First-principles data

* substitutional Ta at the W site in a freestanding 2H-WS<sub>2</sub> monolayer under a compressive biaxial strain of 2%: DFT-HSE06 (remark: depends on the cell's size; such values missed their lab check) (1-/0) level relative to the valence band maximum 0.58 eV, (1-/0) level's depth below the conduction band minimum 1.97 eV, ε(0/-1) vs. vacuum -5.45 eV
* gas-phase conversion of Ta(OH)<sub>3</sub>I<sub>2</sub> to Ta(OH)<sub>4</sub>I via protonolysis by H<sub>2</sub>O with release of HI: ωB97X-D3(BJ) ΔS<sub>TS</sub> (298 K, 1 bar, singlet, step 1 of 2, vs. separated reactants) -161.6 J/(mol K), ΔZPVE (TS minus isolated reactants, singlet PES, step 1 of 2) 4.8 kJ/mol
* intermediate of the gas-phase ligand exchange Ru(CH3)Cp(CO)2 + AlCl3 → Ru(CH3)Cl(CO)2 + AlCpCl2, 2S+1 = 1, both reactant-side and product-side bonds present: PW6B95-D3(BJ)//ωB97X-D3(BJ) (remark: not checked against measurements) enthalpy relative to the separated reactants at 298 K -24.8 kJ/mol
* Mo<sub>3</sub>Si (trimolybdenum silicide) (No. 223), interstitial phosphorus diffusion, highest TS for 3D diffusion, P coordination: 5 Mo + 2 Si, off-lattice host Mo: DFT-r2SCAN Bader charge on P -1.18 e, P Bader volume 14.0 Å^3
* c-boron nitride, iron dopant on a boron site, total magnetic moment 5 μB for q = 0 and 4 μB for q = -1: DFT-r2SCAN (remark: such barriers missed their lab check, and real ones can be far lower) E<sub>b</sub>,n (classical, CC diagram, q = 0 before capture) 2.12 eV, Marcus barrier for electron capture in charge state 0 2.15 eV
* amorphous In-Ga-O with In:Ga = 2:1, O atom (bonded to 2 In and 1 Ga; to 3 In without the defect; 2.90 Å from the defect) at interstitial H (charge -1; as a hydroxyl; nearest metals Ga at 2.4 Å, In at 2.5 Å, In at 2.6 Å, In at 2.6 Å and In at 2.9 Å): DFT-r2SCAN (remark: such values missed their lab check; a learned potential made the glass; it may ionize in a larger cell; metals trap two of the electrons, and in HSE06 such forms are almost never as stable as charge +1) ¹⁷O NMR quadrupolar coupling parameter C_Q 5.30 MHz, quadrupolar asymmetry parameter η<sub>Q</sub> 0.36
* amorphous In-Ga oxide (In:Ga = 1:2), O atom (bonded to 3 Ga at 1.89 to 1.90 Å), defect-free, quenched sample 6: LAK on r2SCAN geometries (remark: such values missed their lab check; a learned potential made the glass) ¹⁷O NMR quadrupolar coupling parameter C_Q 5.51 MHz
* Ru(0001) (clean), band of the bend of SiH bonded to three Ru (the higher in wavenumber of 2 such; one mode per cell) at the reacting site after the step SiH3(NiPr2) → SiH3* + NiPr2*, lateral cell size 1.0 nm²: rev-vdW-DF2 (remark: not checked against measurements; the product may have lower forms) I<sub>IR</sub> per cell (E ⊥ surface) 0.0 km/mol
* amorphous In-Zn-O with In:Zn = 5:1, O atom (neighbours Zn at 1.94 Å (which has 4 O), In at 2.02 Å (6 O), In at 2.08 Å (6 O)), defect-free, melt-quenched sample 3, broadened by 1 eV, energy scale aligned to the experimental peak of ZnO: LAK with a full core hole on r2SCAN geometries (remark: such values missed their lab check; a learned potential made the glass) X-ray absorption onset E<sub>onset</sub> at the O K edge (0.25 Mb criterion) 531.53 eV, O K-edge XAS intensity-weighted average energy (IWAE, 528–548 eV) 538.56 eV, energy of the 1st of 4 peaks in the oxygen K-edge X-ray absorption spectrum 533.1 eV, position of the 2nd of 4 oxygen K-edge absorption peaks 535.4 eV, hν at O K-edge XAS peak 3 of 4 538.1 eV, X-ray absorption peak energy E<sub>p</sub> (O K edge, 4th of 4 peaks) 544.6 eV
* monoclinic gallium oxide, titanium–silicon complex (Ti<sub>Ga</sub>–Si<sub>Ga</sub>), charge +1, spin 1/2, on the Ga site with 4 O at a mean 1.84 Å and the Ga site with 6 O at a mean 2.00 Å, about Cs symmetry, nucleus: Ti with 6 O at 1.96 to 2.14 Å, part of the defect and with the most spin: PBEsol on HSE06 geometries (remark: transition-metal guests' couplings missed their lab check; much of the isotropic part may be the PAW potential's error; the orbital term is left out, and may be large) ⁴⁷Ti isotropic hyperfine coupling constant 17.8 MHz
* α-cristobalite SiO2(101) with 4.9 single silanols per nm², gain peak (mostly the antisymmetric C-H stretch of CH3 bonded to N; the 2nd highest in wavenumber of 3 such) in the infrared difference spectrum (after less before, reacting groups only, field normal to the surface, 20 cm-1 line width) of the step O-H* + HfCp(NMe2)3 → O-Hf(NMe2)3* + CpH, 1.6 nm² cell: r2SCAN+rVV10 (remark: such values missed their lab check in r2SCAN+rVV10; the product may have lower forms) band position (harmonic approximation) 2997 1/cm
* uncovered Pt(111) surface, reaction F* + SiF3* → SiF4 (ligand's removal by a reducing agent's fragment; following SiF4 → SiF3* + F*; the grafted Si is bonded to one Pt of the surface), 1.07 nm² slab cell: transition-state theory on rev-vdW-DF2//r2SCAN+rVV10 (remark: not checked against measurements; its electronic state is in doubt) log10(k/s⁻¹) at 100 °C 10.6, log10(k/s⁻¹) at 200 °C 10.9, log10(k/s⁻¹) at 300 °C 11.1, log10(k/s⁻¹) at 400 °C 11.3
* gaseous SbMe2(NiPr2), name: (diisopropylamido)dimethylantimony: binary-encounter-Bethe (BEB) theory on Hartree-Fock orbitals with an ωB97M-V threshold (remark: this method missed its lab check) maximum total electron-impact ionization cross section 28.8 Å²
* AlN(10-10) facet whose top Al atoms each carry one OH and whose top N atoms each carry one H, etch step *NH + HBr(g) → Br (held as an anion, near the surface but with no covalent bond to it) + *NH-H (HBr splitting its H-Br bond), periodic slab with a lateral area of 0.93 nm²: HSE06-D3(BJ)//r2SCAN+rVV10 (remark: not checked against measurements; other bonds change too; the surface is metastable, as it has a lower form) energy of the product state with respect to the non-interacting reactants -1.01 eV
* crystalline NiF<sub>2</sub> (P42/mnm), etch reaction NiF2(s) + H2(g) → NiHF(g) + HF(g): rev-vdW-DF2//r2SCAN+rVV10 (remark: only r2SCAN+rVV10 has a lab check's verdict; a structure isn't fully relaxed) total reaction energy per atom removed 3.57 eV
* the first transition state in the aqueous oxidation of the Ge-Si bond of Ge(SiH3)2(OH)-SiH3 (a cluster model of SiGe) by H2O2 with HF, 3 further explicit waters, etchant at 1 mol/L, its parts already together, multistep oxidation; at this point: Si-F forms: B3LYP-D4/C-PCM d(Ge–Si) for the bond to the leaving group 2.392 Å, magnitude of the imaginary vibrational frequency 89 1/cm
* threefold-coordinated Ge with a dangling bond, bonded to two Ge and one Si, near the interface of SiO<sub>2</sub> on strain-relaxed Si<sub>0.25</sub>Ge<sub>0.75</sub>(001), 0.5 Å into the Si0.25Ge0.75 from interface 2, total charge 0, reaction: Ge-H + HF → Ge-F + H2: DFT-HSE06 (remark: one path at one site in one model; not checked against measurements) forward energy barrier 1.70 eV
* an As dangling bond (backed by two Ga and one In) with added OH near the interface of Al2O3 on In0.5Ga0.5As(110), 0.6 Å into the In0.5Ga0.5As from interface 1, the upper (110) face of In0.5Ga0.5As against Al2O3: HISS (remark: one site in one model; a lower structure may be missing; the passivant doesn't stay bonded at the defect; the defect moves or rebonds away from this site; its depth differs with its charge; the same calculation in HSE06 missed its lab check) E<sub>t</sub> − E<sub>v</sub> (-1/-2), In<sub>0.5</sub>Ga<sub>0.5</sub>As 0.23 eV
* Y at the coincidence interface of Cu(111) with Ru(0001), one solute atom per 0.72 nm², matched at 13:12 surface cells, rotated by 16.1°, Ru strained by -2.7% and -2.7%: RPBE (remark: the same calculation in r2SCAN missed its lab check; an idealized interface, with no sites tried inside the Ru; the conductor would break within itself first) change in Griffith work of interfacial separation per solute atom (Rice-Wang, negative if embrittling), solute on the ruthenium fracture surface -0.94 eV
* bare Al(111), reaction B2H6 → H* + B2H5* (dissociative adsorption), 1.10 nm² cell: RPBE//r2SCAN+rVV10 (remark: not checked against measurements) binding energy before reaction (negative if bound) 0.11 eV, overall reaction energy, from the separated reactants to the product 1.07 eV
* Os (osmium) (No. 194), gold on an osmium site at an I2-type (0001) stacking fault: PBEsol on r2SCAN geometries (remark: not checked against measurements; the reference site may not be converged) segregation energy at the site closest to the fault plane (negative = bound) -0.740 eV
* ZrSiO<sub>4</sub> (zirconium silicate) (No. 141), silicon vacancy, net magnetization 1 μB (q = -1), 0 μB (q = -2), metastable geometry for q = -1: HISS (remark: one charge is never the lowest (negative U)) mass-weighted structural difference ΔQ = (Σ m<sub>i</sub> ΔR_i²)^½ between charge states -1 and -2 4.20 amu^½ Å, largest atom displacement on changing charge state, -1/-2 0.40 Å
* amorphous In-Ga-Zn oxide (In:Ga:Zn = 1:3:6), In atom (neighbours O at 2.09, 2.09, 2.16, 2.24, 2.24 and 2.29 Å; nearest metal Ga at 3.02 Å; 4.97 Å from the defect) at an O vacancy with one H 2.3 Å away (charge 0; as H on metal; the missing O was bonded to 1 Ga and 2 Zn; the metals nearest to the vacant site are Ga at 1.7 Å, Zn at 1.8 Å, Zn at 2.2 Å, Zn at 2.6 Å and Ga at 3.2 Å): HSE06 on r2SCAN geometries (remark: not checked against measurements; a learned potential made the glass; this method's Ga and In couplings were 30 to 70% too small in two measured radicals; the isotropic part lacks core polarization; this form is never the stable one in HSE06) isotropic hyperfine parameter a for In-115 87.0 MHz, principal ¹¹⁵In hyperfine coupling constant of least magnitude 84.0 MHz, second-strongest principal hyperfine coupling to the indium-115 nucleus 84.0 MHz, ¹¹⁵In HFCC (largest-magnitude principal component) 92.0 MHz
* Si–Co–Si-terminated CoSi<sub>2</sub>(111) dosed from the pristine state to 3.6 adsorbed O per nm², lateral cell area of 1.10 nm²: r2SCAN+rVV10 (remark: a rebuilt layer, which a real surface needn't reach) N<sub>broken</sub> (back bonds, per cell) 6
* OH-terminated anatase TiO<sub>2</sub>(001) (4.7 terminal OH nm⁻²), surface O atom (bonded to 2 Ti; 1.4 Å below the adsorbate-free surface's top heavy atom) beside intact adsorbed butanal, adsorption density 0.78 nm⁻²: HSE06 ΔSCF on r2SCAN+rVV10 geometries (remark: the real surface's full reconstruction is left out; at best metastable, as a reacted form is lower; a bond of the surface opens) O 1s BE (vs. E<sub>vac</sub> of the adsorbate-free surface, one-point calibration to experiment) 535.67 eV, O 1s CLS relative to the substrate component -0.09 eV
* zincite (zinc oxide), vacancy–magnesium complex (V<sub>O</sub>–Mg<sub>Zn</sub>), total magnetic moment 1 μB for q = +1 and 0 μB for q = 0: HISS (remark: one charge is never the lowest (negative U); the pair isn't bound at some charges; such values missed their lab check) spectral width of the emission at T = 0 K (h⁺ capture, initial q = 0) 0.44 eV
* Ni at the Σ11 (332)[1-10] symmetric tilt grain boundary in fcc Cu, 0.83 solute atoms per nm²: DFT-PBEsol (remark: the same calculation in r2SCAN missed its lab check; the solute's site lies off the boundary plane) most negative segregation energy among the sites, from the most stable site in bulk Cu (negative = attractive) 0.00 eV
* adsorbed atomic W on the Si-terminated surface of (101)-oriented C11b WSi<sub>2</sub>, unreconstructed surface, lowest-energy termination: PBEsol + transition-state theory with r2SCAN vibrations (remark: the same calculation in r2SCAN missed its lab check on pure metals' adatoms; this ideal face wouldn't be stable in equilibrium; may not be converged with the cell's size) log10 of the surface mass-transport diffusivity δD (cm³/s) at 100 °C along [010], stoichiometric crystal -52.0, log10 of the surface mass-transport diffusivity δD (cm³/s) at 300 °C along [010], stoichiometric crystal -37.0, log10 of the surface mass-transport diffusivity δD (cm³/s) at 400 °C along [010], stoichiometric crystal -32.9
* clean TiN(100), surface Ti atom (bonded to 5 N, and to Cl of the adsorbate; level with the adsorbate-free surface's top heavy atom; one of 3 alike) beside intact adsorbed GaCl3, adsorption density 0.86 nm⁻²: PBEsol ΔSCF on r2SCAN+rVV10 geometries (remark: its lab check passed, but had no case like this; partly dissociated, with a bond stretched by over 18%; at best metastable, as a reacted form is lower) Ti 2p3/2 CLS relative to the substrate component 0.23 eV
* beta-silicon nitride, osmium dopant on a silicon site, charge +2, spin 1, about Cs symmetry, nucleus: Si with 4 N at 1.71 to 1.76 Å, 3.02 Å from the atom with the most spin, mean of 2 alike: PBEsol on HSE06 geometries (remark: the ground state is unsure; the isotropic part lacks core polarization) isotropic hyperfine constant a(²⁹Si) -5.48 MHz, ²⁹Si dipolar hyperfine coupling T (A∥ = a<sub>iso</sub> + 2T) -1.20 MHz
* diamond-cubic germanium, fluorine–vacancy complex (F<sub>i</sub>–V<sub>Ge</sub>), at the measured lattice, charge -1, spin 1, about Cs symmetry, nucleus: Ge with 3 Ge at 2.45 to 2.50 Å and 1 F at 2.74 Å, with the most spin, mean of 2 alike: DFT-HSE06 (remark: the ground state is unsure; probably depends on the cell's size; the isotropic part lacks core polarization) germanium-73 hyperfine tensor eigenvalue closest to zero -113 MHz, ⁷³Ge A-tensor principal component (second largest in magnitude) -113 MHz, largest-magnitude principal value of the ⁷³Ge hyperfine tensor -135 MHz
* HfZrO<sub>4</sub> (HZO) (No. 4), platinum dopant on a zirconium site, chemically ordered alloy: DFT-HSE06 minimum stable charge state -4 e